Simulation summary

DFT-LDA run on Mn5Si3-type Zr5Si3 in P63/mcm, chromium incorporated on the zirconium sublattice (8-fold site), Cr doping level: 5% finished: density of electronic states g(E) within roughly 0.4 eV on either side of the Fermi level = 0.587 states/eV per atom
r²SCAN run on HgCd7S7Se in R3m, neutral copper in an interstitial position, 48-atom simulation cell finished: calculated largest gap near EF = 0.456 eV, calculated HOMO-LUMO gap = 0.000 eV